Simulation summary

the gas-phase reaction PtMe2(tmeda) → PtMe2 + tmeda, tmeda: tetramethylethylenediamine by PBE0-D3(BJ) → interatomic distance from platinum to the nitrogen atom of the leaving ligand in the reactant 2.204 angstrom, total Wiberg-Mayer bond order to the leaving ligand 0.45, q_Bader(leaving ligand) in the reactant 0.26 e, electronic bond dissociation energy without fragment relaxation 252 kJ/mol